DFT results

| Formula | Case | Theory | Remark | Log10 of the rate constant of the reaction from the adsorbed state in s⁻¹ (250 °C) |
|---|---|---|---|---|
| dried a-SiO2 with strained, exposed Si sites and 1.4 free OH/nm² | reaction HfCl4 → HfCl3* + Cl* at a full inhibitor layer of butanethiol (bound by BuSH → C4H9S* + H*; 0.7 per nm²), 1.45 nm² cell, gas at 10 Pa | transition-state theory on HSE06-D3(BJ)//r2SCAN+rVV10 | not checked against measurements; from a constrained structure, not a true saddle; one patch of a glass that a learned potential made; the slab has a lower form; with estimated vibrations | 12.1 |